Simulation summary

When gaseous BeF2 (name: beryllium difluoride) is calculated with B2GP-PLYP-D3(BJ)//ωB97X-D3(BJ) (remark: not checked against measurements; the ion is at best metastable), the EA_ad is -0.08 eV and the vertical detachment energy of the anion is 0.54 eV.
We ran ωB97M-V//ωB97X-D3(BJ) on the gas-phase dissociation Ir(allyl)2⁺ → Ir(allyl)⁺ + allyl (remark: not checked against measurements) and found that its ΔE of dissociation at 0 K is 3.83 eV.
We ran r2SCAN-D4//ωB97X-D3(BJ) on the gas-phase dissociative electron attachment e⁻ + ReMe → Re + CH3⁻ (remark: not checked against measurements) and found that its thermodynamic threshold (T = 0 K) is 2.34 eV.
When an In atom (bonded to 6 O; 2.67 Å from the defect) at interstitial H (charge -1; as a hydroxyl; nearest metals Ga at 2.6 Å, In at 2.6 Å, Ga at 2.6 Å, In at 2.7 Å and Ga at 3.1 Å) in a-InGaZnO (In:Ga:Zn = 2:2:1) is calculated with HSE06 on r2SCAN geometries (remark: such values missed their lab check, which had only other elements; a learned potential made the glass; it may ionize in a larger cell; metals trap two of the electrons, and in HSE06 such forms are almost never as stable as charge +1), the ¹¹⁵In C_Q is -161 MHz.
When the gas-phase reaction TiMe(NMe2)3 → Ti(NMe2)3 + Me is calculated with ωB97M-V//PBE0-D3(BJ), the DH_298 (bond dissociation enthalpy) is 265.1 kJ mol⁻¹, the ΔG_rxn at 298 K and 1 bar is 218 kJ mol⁻¹, the ΔG_rxn at 500 K and 1 bar is 186 kJ mol⁻¹ and the ΔG_rxn at 700 K and 1 bar is 155 kJ mol⁻¹.
When a free-standing TiO2(001) thin film (rutile, P42/mnm, 10 cation layers) (bare) is calculated with r2SCAN+rVV10 (remark: not checked against measurements), the average bond distance in metal layer 1 counting inward from the surface (mean of top and bottom) is 1.820 Å, the average bond distance in metal layer 2 counting inward from the surface (mean of top and bottom) is 1.925 Å, the average bond distance in metal layer 3 counting inward from the surface (mean of top and bottom) is 1.920 Å, the average bond distance in metal layer 4 counting inward from the surface (mean of top and bottom) is 1.935 Å and the average bond distance in metal layer 5 counting inward from the surface (mean of top and bottom) is 1.934 Å.
We ran PBE0-D3(BJ)/SMD//B3LYP-D4 on the Si(CH3)(OSiH3)3 + H2O2 reaction yielding Si(OCH3)(OSiH3)3 + H2O in water (undissociated molecules at 1 mol/L in pure water, no explicit solvent) (remark: checked against only a few measurements) and found that its free-energy change ΔG from reactants to products at 25 °C is -315.7 kJ mol⁻¹.
When gaseous MoCp(CO)⁻ (quintet, anion of: carbonyl(cyclopentadienyl)molybdenum) is calculated with ωB97X-D3(BJ) (remark: a ground state's spin is unsure), the Mo partial atomic charge (Hirshfeld) is 0.02 e, the Hirshfeld (stockholder) charge of coordinated cyclopentadienyl is -0.50 e, the Hirshfeld (stockholder) charge of bound CO is -0.51 e, the Hirshfeld ρs(Mo) is 3.16, the Hirshfeld spin density on the cyclopentadienyl ligand is 0.36 and the Hirshfeld spin population of the CO ligand is 0.48.
When an adsorbed Ru atom on Al/Ru-terminated RuAl(211) (CsCl type) (ideal cut) is calculated with PBEsol (remark: not checked against measurements; its lowest form is Ru on Al's site plus Al adatom; this ideal face wouldn't be stable in equilibrium; uses lower magnetic states in which it wasn't relaxed), the effective formation energy, measured from the perfectly stoichiometric bulk crystal at 300 °C is 0.11 eV.
We ran r2SCAN with HSE06 band edges on a substitutional phosphorus impurity at the oxygen site in zinc oxide (in the growth that favours it most, with chemical potentials relative to the elements of -0.73 eV for P and -3.28 eV for O) (remark: not checked against measurements) and found that its formation energy at the VBM for charge state +2 is 0.47 eV, its formation energy at the VBM for charge state +1 is 1.41 eV, its formation energy at the VBM for charge state 0 is 2.60 eV and its formation energy at the VBM for charge state -1 is 4.46 eV.
When an interstitial atom of Mo sitting inside the free-standing Janus 2H-MoSSe monolayer is calculated with r2SCAN+rVV10, the lowest-energy charge state for a mid-gap Fermi level is 0.00 e.
We ran r2SCAN + harmonic transition-state theory on a Ge dangling bond (backed by three Ge) near the interface of GeO2 on Ge(001) (model 2) (0.2 Å into the Ge from interface 2, total charge 0, reaction: Ge• + H2 → Ge-H + H) (remark: one path at one site in one model; the released atom ends up bonded, not free; only H's modes are counted; no tunnelling; not checked against measurements) and found that its H/D KIE for the forward step at 125 °C is 4.9, its H/D KIE for the forward step at 400 °C is 2.9, its deuterium kinetic isotope effect (kH/kD) for the backward reaction at 125 °C is 3.7 and its deuterium kinetic isotope effect (kH/kD) for the backward reaction at 400 °C is 2.1.
We ran r2SCAN+rVV10 on the reaction AlMe3 → AlMe2* + Me* (dissociative adsorption) on bare amorphous InGaZnO4 (1.16 nm² cell) (remark: one patch of a glass that a learned potential made) and found that its length of the new aluminum–oxygen bond in the reaction product is 1.88 Å and its length of the new carbon–zinc bond in the reaction product is 1.97 Å.
We ran transition-state theory on rev-vdW-DF2//r2SCAN+rVV10 on the reaction [C2H5O]* + HfCp(NMe2)3 → NMe2* + [C2H5O]Hf(C5H5)(NMe2)2 (HfCp(NMe2)3 = (cyclopentadienyl)tris(dimethylamido)hafnium) at a full inhibitor layer of ethanol (bound by EtOH + OH* → C2H5O* + H2O; 5.9 per nm²), less one molecule per cell, on amorphous HfO2 with 6.7 OH per nm² (1.19 nm² cell, gas at 10 Pa) (remark: not checked against measurements; a higher saddle may lie on the way; from a constrained structure, not a true saddle; in the adsorbed product the ligand only bridges to the surface; one patch of a glass that a learned potential made; other bonds change too; the constraint may raise the top; the separated products may be too high; with estimated vibrations) and found that its log10(r_net / s⁻¹) per site at 150 °C, competing reactions neglected is -36.5, its log10(r_net / s⁻¹) per site at 250 °C, competing reactions neglected is -30.9 and its log10(r_net / s⁻¹) per site at 350 °C, competing reactions neglected is -27.1.
We ran ωB97M-V/C-PCM//B3LYP-D4 on water attack facilitated by HF(aq) on the SiN_x model cluster Si(NH2)3-N(SiH3)2 with rupture of the Si–N bond (3 further explicit waters, etchant at 1 mol/L, associative path) (remark: this method missed its lab check; the change with temperature is unreliable; probably overstates the barrier, as another protonated group would leave first; ωB97M-V's Si-N barriers are far below those from measured etch rates) and found that its log10 of the per-bond transition state theory rate in s⁻¹ at 80 °C in 1 M etchant is -1.4.
We ran rev-vdW-DF2 on Ni(cyclo[CCHCHCHCH])(CH2CHCH2) adsorbed on Al/Ni-terminated NiAl(110) and found that its adsorbate net charge from Bader charge analysis is -0.97 e, its ΔΦ (after minus before adsorption) at one adsorbate per 0.94 nm² is -0.96 eV and its highest harmonic wavenumber of the adsorbate is 3128 cm⁻¹.
We ran r2SCAN-D4/SMD//B3LYP-D4 on the CH3C(O)OOH + GeH2(SiH3)2 reaction yielding CH3COOH + GeH2(SiH3)(OSiH3) in water (undissociated molecules at 1 mol/L in pure water, no explicit solvent) (remark: checked against only a few measurements) and found that its free-energy change ΔG from reactants to products at 25 °C is -401.6 kJ mol⁻¹.
When a pair made of a substitutional nitrogen atom and a substitutional germanium atom in silicon (charge 0, spin 1/2, about C3v symmetry) is calculated with DD-PBE0 on HSE06 geometries (remark: sensitive to the k-mesh), the sum of Ge atomic spin populations is 0.45 electrons, the sum of N atomic spin populations is 0.07 electrons and the sum of Si atomic spin populations is 0.48 electrons.
We ran TASK on r2SCAN+rVV10 geometries on a short-circuited Hf(0001)/wurtzite Al0.67Sc0.33N(0001)/Hf(0001) capacitor (8 cation planes thick, ordered alloy with zigzag chains of the rarer cation, hcp Hf strained to fit the film, single domain) (remark: the same calculation in r2SCAN+rVV10 missed its lab check; an interface reacted; a band edge is near the Fermi level in r2SCAN+rVV10, so carriers may spill into the film; includes any change in the interface's bonding) and found that its Φn(P away from electrode) − Φn(P toward electrode) is -0.82 eV.
When the reaction TiF4* + SiCl3* → TiF3* + SiCl3F* on Si-terminated C49-TiSi2(021) (axes a < c < b) is calculated with harmonic transition-state theory on rev-vdW-DF2 (remark: this method missed its lab check on barriers; the saddle is only one stage's, and another may be higher; DFT didn't follow the whole path), the 200 °C forward rate constant per site at unit coverages, log10(k/s⁻¹) is 4.3, the 300 °C forward rate constant per site at unit coverages, log10(k/s⁻¹) is 5.5 and the 400 °C forward rate constant per site at unit coverages, log10(k/s⁻¹) is 6.4.
We ran LDA on Sc-substituted polar orthorhombic Hf0.5Zr0.5O2 with Sc on 6.25% of cation sites and 1.56% of the O sites vacant to compensate it ((111) film at +3% biaxial strain, one quasi-random Hf15Zr15Sc2O63 cell, single domain, axis 1 the long one and 3 along the polarization as counted from fluorite) (remark: not checked against measurements) and found that its piezoelectric modulus d33,f of a laterally clamped film along the surface normal is 3.80 pm/V.
When an In atom (bonded to 5 O at 2.02 to 2.30 Å) in a-InGaZnO (In:Ga:Zn = 3:1:1) (defect-free, quenched sample 3) is calculated with r2SCAN with semicore states (remark: such values missed their lab check, which had only other elements; a learned potential made the glass; the sign means little, as η is near 1), the ¹¹⁵In C_Q is 382 MHz.
When Mo(OH)⁺ formation from gas-phase MoCl(OH) (e⁻ + MoCl(OH) → Mo(OH)⁺ + Cl + 2e⁻) is calculated with PBE0-D3(BJ)//ωB97X-D3(BJ) (remark: not checked against measurements), the thermodynamic threshold (T = 0 K) is 11.78 eV.
We ran rev-vdW-DF2 on Al in place of one Rh atom in the top plane of the Rh(111) surface (remark: this method missed its lab check on pure metals) and found that its E_f(Al_Rh) with respect to solid Al and Rh is -2.09 eV and its E_seg (vs. equivalent site 4.3 Å deep, negative when this site is preferred) is -0.43 eV.